cubic Y2O3 (No. 206), silicon–vacancy defect pair (Si_Y–Vac_Y) by HSE06 (remark: the host may rearrange around Si_Y–v_Y(-4); Si_Y–v_Y(-4) may not be converged) => binding energy (positive if they attract) (Si_Y(-1) + v_Y(-3) → Si_Y–v_Y(-4)) 0.14 eV
m-HfO2, silicon–titanium defect pair (Si_Hf–Ti_Hf) by HSE06 (remark: the host may rearrange around Si_Hf–Ti_Hf(+2)) => binding energy (positive if they attract) (Fermi level at the host's own trapped hole's level) 0.42 eV
beta-Ga2O3, lithium–nitrogen defect pair (Li_Ga–N_O) by HSE06 => binding energy (positive if they attract) (Li_Ga(+1) + N_O(+2) → Li_Ga–N_O(+3)) 4.24 eV, binding energy (positive if they attract) (Li_Ga(0) + N_O(+2) → Li_Ga–N_O(+2)) 3.44 eV, binding energy (positive if they attract) (Li_Ga(0) + N_O(+1) → Li_Ga–N_O(+1)) 2.63 eV, binding energy (positive if they attract) (Li_Ga(-1) + N_O(+1) → Li_Ga–N_O(0)) 1.70 eV, binding energy (positive if they attract) (Li_Ga(-2) + N_O(0) → Li_Ga–N_O(-2)) -0.26 eV, binding energy (positive if they attract) (Li_Ga(-2) + N_O(-1) → Li_Ga–N_O(-3)) -1.57 eV
wurtzite ZnO (P63mc), S on O's site next to Sn on Zn's site by r²SCAN => binding energy (positive if they attract) (S_O(0) + Sn_Zn(+2) → S_O–Sn_Zn(+2)) 0.00 eV
quartz (SiO2) (No. 154), carbon–vacancy defect pair (C_O–Vac_O) by r²SCAN (remark: C_O–v_O(-1) has rearranged away from the named sites) => binding energy (positive if they attract) (C_O(-1) + v_O(0) → C_O–v_O(-1)) 1.74 eV
alpha-Al2O3 (No. 167), hydrogen–oxygen defect pair (H_i–O_i) by HSE06 (remark: the host may rearrange around H_i–O_i(+3); the host may rearrange around O_i(+2)) => binding energy (positive if they attract) (Fermi level at the valence band's top) -0.20 eV
4H-SiC, carbon–fluorine defect pair (C_i–F_i) by HSE06 (remark: the host may rearrange around C_i–F_i(0)) => binding energy (positive if they attract) (between neutral defects) 3.11 eV
HfZrO4 (No. 7), fluorine–silicon defect pair (F_O–Si_Hf), an ordered alloy by PBE0 (remark: some electrons of F_O–Si_Hf(-3) may be the host's own; some electrons of Si_Hf(-2) may be the host's own) => binding energy (positive if they attract) (F_O(-1) + Si_Hf(-2) → F_O–Si_Hf(-3)) 0.76 eV
ZrSiO4 (No. 141), aluminum–lanthanum defect pair (Al_Si–La_Zr) by PBE0 (remark: Al_Si–La_Zr(+2) can rearrange into a lower defect; the host may rearrange around Al_Si–La_Zr(+2)) => binding energy (positive if they attract) (Al_Si(+1) + La_Zr(+1) → Al_Si–La_Zr(+2)) 0.57 eV
monoclinic ZrO2 (P21/c), C on O's site next to Sr on Zr's site by r²SCAN (remark: the host may rearrange around C_O(+4)) => binding energy (positive if they attract) (C_O(+4) + Sr_Zr(-2) → C_O–Sr_Zr(+2)) 2.29 eV
AlN, magnesium–sulfur defect pair (Mg_Al–S_N) by PBE0 => binding energy (positive if they attract) (Mg_Al(0) + S_N(+1) → Mg_Al–S_N(+1)) 0.35 eV, binding energy (positive if they attract) (Mg_Al(-1) + S_N(+1) → Mg_Al–S_N(0)) 0.74 eV
beta-Si3N4, silicon–oxygen defect pair (Si_N–O_i) by HSE06 (remark: Si_N–O_i(+3) can rearrange into a lower defect; the host may rearrange around Si_N–O_i(+3); Si_N–O_i can rearrange into a lower defect) => binding energy (positive if they attract) (Si_N(+2) + O_i(+1) → Si_N–O_i(+3)) 4.65 eV